First-principles data

Formula & Space group & Case & Functional & Remark & Ionization energy [eV] & observed \\
\hline
Zn₄Ta₂O₉(101̄0) & P3̄c1, trigonal & Zn₂O₂-terminated, with O beneath, from the bulk band edges & DFT-r2SCAN & - & 6.54 & - \\
2H-CuScO₂(101̄1) & - & terminated by half a layer of Sc, with O beneath, from the bulk band edges & DFT-r2SCAN & - & 3.42 & - \\
SrIr₂P₂(101̄1) & P3₂21, trigonal & terminated by half a layer of Ir, with P, Ir and P beneath, from the bulk band edges & DFT-HSE06 & - & 4.30 & - \\
As₂Se₃(100) & C2/m, monoclinic & Se-terminated, with As beneath, from the bulk band edges & r2SCAN+rVV10 & - & 5.25 & - \\
3R-TaSe₂(0001) & R3m, rhombohedral & Se-terminated, with Ta beneath, from the bulk band edges & r2SCAN+rVV10 & - & 5.61 & - \\
Nd₂TeS₂(011̄1) & P3̄m1, trigonal & S-terminated, with Nd beneath, from the bulk band edges & r2SCAN+rVV10 & 4f levels left out & 5.44 & - \\
Rb₂CoCl₄(001) & Pnma, orthorhombic & Rb-terminated, with 2 Cl beneath, from the bulk band edges & DFT-HSE06 & - & 6.61 & - \\
NbS₃-I(001) & - & terminated by 2 S, with 2 S and Nb beneath, from the bulk band edges & DFT-HSE06 & - & 5.33 & - \\
Sr₆Pt(CN₂)₂N₃(110) & P2₁2₁2, orthorhombic & terminated by 2 Sr, with N, C, Sr, N, 2 N, N, Sr, C, N, 2 Sr, Sr, N, Sr, N and N beneath, from the bulk band edges & DFT-HSE06 & - & 3.18 & - \\
SrGa₂O₄(101̄) & P2₁/c, monoclinic & terminated by half a layer of Sr, with 2 O beneath, from the bulk band edges & DFT-r2SCAN & - & 5.29 & - \\
ZrTiO₄(010) & P2/c, monoclinic & terminated by 2 O, with Zr beneath, from the bulk band edges & DFT-r2SCAN & - & 8.18 & - \\
HfTiO₄(101) & I4₁/a, tetragonal & O-terminated, with Hf beneath, from the bulk band edges & DFT-HSE06 & - & 7.03 & - \\
Ba2Sn3O8 & C2/m & (31-1) surface, ending in O over O and Sn, from the bulk band edges & DFT-HSE06 & - & 6.91 & - \\
Sr₃SnS₄(100) & I4/mmm, tetragonal & Sr₃SnS₄-terminated, with Sr₃SnS₄ beneath, from the bulk band edges & r2SCAN+rVV10 & - & 3.59 & - \\
Zn₂SnO₄(110) & Cmmm, orthorhombic & Zn-terminated, with O beneath, from the bulk band edges & DFT-r2SCAN & - & 6.45 & Zn2SnO4 (Fd-3m): ionisation energy = 7.94 eV \\
Cs₂Zn(N₃)₄(100) & Pca2₁, orthorhombic & Cs-terminated, with 3 N beneath, from the bulk band edges & DFT-HSE06 & - & 5.19 & - \\